formula; symmetry; case; method; remark; result
AgCdInS₃(0 1 0) surface; Cm; 8.1 Å thick; DFT (r2SCAN); -; surface energy per unit area 0.41 J m-2
Ru₉Ta₂W; P4/mmm; neutral Ru vacancy (V(Ru)) (site 1 of 4), 48-atom supercell, referenced to the pure elements; MACE-MPA-0 (machine-learned potential); -; formation enthalpy 2.32 eV
La4CuO7; C2/m; Hf substituting for La (8-fold site), 1 in 12; DFT (r2SCAN); doubtful: two programs disagree under PBEsol; substitution energy E_sub 0.11 eV
CrRh₅; Cmmm; -; DFT (r2SCAN); -; magnetization M 0.14 μB/atom
CrPPd(101̄0) surface; P6̄2m; 10.9 Å thick; DFT (r2SCAN); -; E_vac − EF 4.38 eV
delafossite AgInO₂; R3̄m; Cr dopant on an Ag site (Cr(Ag)), 25% Cr doping; vdW-DF-cx+U; doubtful: the moment doesn't fit the electron count, so bands are partly filled on this k-mesh; "net magnetic moment of the simulation cell (spin only) 4.856 μB; maximum local spin moment 4.151 μB"
CoPd₂(0 0 1) surface; C2/m; 5.9 Å thick; hybrid DFT (HSE06); doubtful: it includes the strain energy of another functional's geometry; surface energy per unit area 1.03 J m-2
B₂Co₃Mn(1 1 0) surface; Fmm2; 7.2 Å thick; HSE03; -; E_vac − EF 4.20 eV
Cu3Au-type InNi₃; -; Pt dopant on a Ni site (Pt(Ni)), 1 in every 24 substituted; hybrid DFT (HSE06); doubtful: the cells may be in different spin or electronic states, so their differences needn't come from the stated change; substitution energy E_sub -0.90 eV
NO₂Tl; P3₁21; -; hybrid DFT (HSE06); -; average volume per atom 17.6 Å³/atom
AsTe₂Tl(112̄0) surface; R3m; 10.4 Å thick; HSE03; -; ionisation energy 4.83 eV
Na₂ScSe₄Y; P2/m; -; DFT (PBEsol); -; "average electronic part of the relative permittivity 6.769; static refractive index n(0) averaged over directions 2.602"